Computed values

| crystal | space group | system | functional | result |
|---|---|---|---|---|
| NbS₂Br₂ | C2/m, no. 12 | - | HSE06 with spin-orbit coupling | calculated band gap 2.33 eV |
| Ca2Zr3O8 | C2/m | (100) surface, sites: 1 | the study of adsorption in the RPA (on RPBE's orbitals and r²SCAN's structures) | adsorption energy of F in the RPA 1.75 eV |
| 3R-NbSe2 | R3m | - | r²SCAN+rVV10 | formation energy -1.01 eV per atom |
| SnCa₃Se₄ | Pm-3m, no. 221 | - | a search for surface states (r²SCAN+rVV10) | calculated part of the gap that surface states fill 0.00 eV; calculated reach of filled surface states into the gap 0.00 eV; calculated reach of empty surface states into the gap 0.00 eV |